Calculated properties

* magnesium oxide (MgO), N dopant on an O site complexed with a B dopant on a Mg site, charge -1, spin 1/2, about Cs symmetry, nucleus: Mg with 5 O at 2.02 to 2.15 Å, 1 N at 2.09 Å and 1 B at 2.38 Å, 2.38 Å from the atom with the most spin: DD-PBE0 on HSE06 geometries (remark: this charge is never the stable one; the isotropic part lacks core polarization) A_iso(²⁵Mg) -5.16 MHz, anisotropic ²⁵Mg hyperfine coupling constant b (A∥ = a + 2b) -0.15 MHz